First-principles data

Ta₂GaC MAX phase (P6₃/mmc), gold substitutional on gallium, 1 in 8 by DFT-HSE06 → mean density of states in a window of roughly ±0.4 eV centred on E_F 0.296 states/eV per atom
Si₂CGe (Cmm2) by DFT-r2SCAN → mean density of states in a window of roughly ±0.4 eV centred on E_F 0.044 states/eV per atom